| formula | symmetry | case | method | specific surface energy [J/m2] |
|---|---|---|---|---|
| TlCu5O3 | P-3m1 | (0001) surface | r²SCAN+U+rVV10 | 0.2 |
| orthorhombic CaScGaO4 | Pnma, #62 | (001) slab | DFT (r2SCAN) | 1.3 |